Calculated properties

- Hf4RbN5 (R-3m): r2SCAN meta-GGA elongation of the Wulff polyhedron 1
- Zr4Si5Se (Cmcm): r2SCAN meta-GGA elongation of the Wulff polyhedron 1.16, equilibrium crystal shape (ECS) flatness 4.88, percentage of total facet area from the dominant form in the equilibrium morphology 72 %, ⟨γ⟩_Wulff 0.64 J/m^2, ΔE_f (5 nm particle) -0.803 eV/atom, Wulff shape sphericity Ψ 0.61
- Sn6HgPbCa20As6Se18 (P-3m1): r2SCAN+rVV10 elongation of the Wulff polyhedron 1, equilibrium crystal shape (ECS) flatness 3.81, percentage of total facet area from the dominant form in the equilibrium morphology 66 %, ⟨γ⟩_Wulff 0.49 J/m^2
- tetragonal Ta (P4_2/mnm): r2SCAN meta-GGA elongation of the Wulff polyhedron 1, equilibrium crystal shape (ECS) flatness 1.02, percentage of total facet area from the dominant form in the equilibrium morphology 27 %, ⟨γ⟩_Wulff 2.80 J/m^2, ΔE_f (5 nm particle) 0.387 eV/atom, Wulff shape sphericity Ψ 0.97; vs experiment: Ta (Im-3m): mean surface energy 2.5 J/m² (at the melting point)
- CoGe2 (Cmce): r2SCAN meta-GGA elongation of the Wulff polyhedron 1.01, equilibrium crystal shape (ECS) flatness 1.01, percentage of total facet area from the dominant form in the equilibrium morphology 37 %, ⟨γ⟩_Wulff 1.22 J/m^2, ΔE_f (5 nm particle) 0.126 eV/atom, Wulff shape sphericity Ψ 0.95
- CsTaF6 (R-3m): r2SCAN meta-GGA elongation of the Wulff polyhedron 1.14, equilibrium crystal shape (ECS) flatness 1
- CoZr3As2 (Pnma): r2SCAN meta-GGA elongation of the Wulff polyhedron 1.03, equilibrium crystal shape (ECS) flatness 1.05, ⟨γ⟩_Wulff 1.61 J/m^2, ΔE_f (5 nm particle) -0.744 eV/atom, Wulff shape sphericity Ψ 0.94
- Nd5BaTe8 (I-4): r2SCAN+rVV10 elongation of the Wulff polyhedron 1.03, equilibrium crystal shape (ECS) flatness 1, ⟨γ⟩_Wulff 0.62 J/m^2, ΔE_f (5 nm particle) -1.607 eV/atom, Wulff shape sphericity Ψ 0.97, A({001})/A_total from the Wulff construction 4 %
- layered perovskite RuSr2O4 (I4/mmm): r2SCAN meta-GGA elongation of the Wulff polyhedron 1, equilibrium crystal shape (ECS) flatness 1.17, percentage of total facet area from the dominant form in the equilibrium morphology 40 %, ⟨γ⟩_Wulff 0.93 J/m^2, ΔE_f (5 nm particle) -2.241 eV/atom
- Cd3V14C7 (R3m): r2SCAN meta-GGA elongation of the Wulff polyhedron 1, equilibrium crystal shape (ECS) flatness 7.53, percentage of total facet area from the dominant form in the equilibrium morphology 80 %, ⟨γ⟩_Wulff 0.77 J/m^2, ΔE_f (5 nm particle) -0.329 eV/atom, Wulff shape sphericity Ψ 0.50
- Ti3O (P-31c): r2SCAN meta-GGA elongation of the Wulff polyhedron 1, equilibrium crystal shape (ECS) flatness 1.08, ⟨γ⟩_Wulff 2.09 J/m^2, ΔE_f (5 nm particle) -1.297 eV/atom, Wulff shape sphericity Ψ 0.93
- Hg3Y2Na2 (P4mm): r2SCAN+rVV10 elongation of the Wulff polyhedron 1, equilibrium crystal shape (ECS) flatness 3, percentage of total facet area from the dominant form in the equilibrium morphology 59 %, ⟨γ⟩_Wulff 0.50 J/m^2, ΔE_f (5 nm particle) -0.273 eV/atom, Wulff shape sphericity Ψ 0.74
- Zr2Sc2GeS8 (P2_1/c): r2SCAN meta-GGA elongation of the Wulff polyhedron 1.76, equilibrium crystal shape (ECS) flatness 1.03, percentage of total facet area from the dominant form in the equilibrium morphology 39 %, ⟨γ⟩_Wulff 0.44 J/m^2, ΔE_f (5 nm particle) -1.576 eV/atom, Wulff shape sphericity Ψ 0.89
- AgPrTe2 (P-42_1m): r2SCAN+rVV10 elongation of the Wulff polyhedron 1, equilibrium crystal shape (ECS) flatness 1.17, percentage of total facet area from the dominant form in the equilibrium morphology 33 %, ⟨γ⟩_Wulff 0.55 J/m^2, ΔE_f (5 nm particle) -0.935 eV/atom, Wulff shape sphericity Ψ 0.95
- Mg25Cs2H52 (I-42m): r2SCAN+rVV10 elongation of the Wulff polyhedron 1, equilibrium crystal shape (ECS) flatness 2.15, percentage of total facet area from the dominant form in the equilibrium morphology 52 %, ⟨γ⟩_Wulff 0.43 J/m^2, ΔE_f (5 nm particle) -0.222 eV/atom, Wulff shape sphericity Ψ 0.79
- Hf6Sc16CsTe36 (P2/m): r2SCAN+rVV10 elongation of the Wulff polyhedron 1.01, percentage of total facet area from the dominant form in the equilibrium morphology 74 %
- V2TaC (Cmcm): r2SCAN meta-GGA elongation of the Wulff polyhedron 1.02, equilibrium crystal shape (ECS) flatness 1.14, percentage of total facet area from the dominant form in the equilibrium morphology 18 %, ⟨γ⟩_Wulff 3.15 J/m^2, ΔE_f (5 nm particle) -0.151 eV/atom, Wulff shape sphericity Ψ 0.96
- Sn8Ru16Ta6Ti2Sr4K (I4mm): r2SCAN+rVV10 elongation of the Wulff polyhedron 1, equilibrium crystal shape (ECS) flatness 7.23, percentage of total facet area from the dominant form in the equilibrium morphology 78 %, ⟨γ⟩_Wulff 0.58 J/m^2, ΔE_f (5 nm particle) -0.302 eV/atom
- Ga7Te10 (R32): r2SCAN+rVV10 elongation of the Wulff polyhedron 1.78, equilibrium crystal shape (ECS) flatness 1, percentage of total facet area from the dominant form in the equilibrium morphology 70 %, ⟨γ⟩_Wulff 0.38 J/m^2, ΔE_f (5 nm particle) -0.287 eV/atom, Wulff shape sphericity Ψ 0.88
- YSi3 (I4/mmm): r2SCAN meta-GGA elongation of the Wulff polyhedron 1.13, equilibrium crystal shape (ECS) flatness 1, percentage of total facet area from the dominant form in the equilibrium morphology 30 %, ⟨γ⟩_Wulff 0.89 J/m^2, ΔE_f (5 nm particle) -0.197 eV/atom, Wulff shape sphericity Ψ 0.94
- Ti5O2 (C2/c): r2SCAN meta-GGA elongation of the Wulff polyhedron 1.07, equilibrium crystal shape (ECS) flatness 1.04, percentage of total facet area from the dominant form in the equilibrium morphology 27 %, ⟨γ⟩_Wulff 2.06 J/m^2, ΔE_f (5 nm particle) -1.497 eV/atom, Wulff shape sphericity Ψ 0.93
- pyrite-type SiN2: r2SCAN+rVV10 elongation of the Wulff polyhedron 1, equilibrium crystal shape (ECS) flatness 1, ⟨γ⟩_Wulff 2.92 J/m^2, ΔE_f (5 nm particle) -0.538 eV/atom
- Hf12NiBe11HgCs2Te12 (P1): r2SCAN+rVV10 elongation of the Wulff polyhedron 1.02, equilibrium crystal shape (ECS) flatness 4.35, percentage of total facet area from the dominant form in the equilibrium morphology 67 %, ⟨γ⟩_Wulff 0.50 J/m^2, ΔE_f (5 nm particle) -0.542 eV/atom, Wulff shape sphericity Ψ 0.65
- Rb2Ga7Te (R-3m): r2SCAN+rVV10 elongation of the Wulff polyhedron 1, equilibrium crystal shape (ECS) flatness 2.48, percentage of total facet area from the dominant form in the equilibrium morphology 58 %, ⟨γ⟩_Wulff 0.33 J/m^2, ΔE_f (5 nm particle) -0.239 eV/atom, Wulff shape sphericity Ψ 0.77